Computed values

Calculations on a perovskite (SrHfO₃)_8 cell with 1 H inserted interstitially and In occupying 1 of the Hf positions (energetically preferred among sampled configurations, mechanically free, P1 structure) with r2SCAN+rVV10 (remark: not checked against measurements) yield a mean bond length of Sr of 2.674 Å, a shortest bond of Sr of 2.446 Å, an effective coordination number of Sr of 7.9, a largest displacement of Sr from its ideal site of 0.29 Å, a mean bond length of Hf of 2.080 Å and a shortest bond of Hf of 1.957 Å. Calculations on polar Pca2₁ Hf₀.₅Zr₀.₅O₂ containing Sr on 6.25% of cation sites together with compensating O-site vacancies on 3.12% of O sites ((001) film, equibiaxial strain 0%, one SQS realization, cell contents Hf₁₅Zr₁₅Sr₂O₆₂) with r2SCAN+rVV10 yield a mean bond length of Sr of 2.452 Å.